Simulation summary

LiBaF$_{3}$ (space group #221)
functional: r²SCAN+U ΔSCF
Eu(II) luminescence Stokes shift: 0.18 eV
energy separation from the Eu²⁺ 5d level up to the CBM: 0.68 eV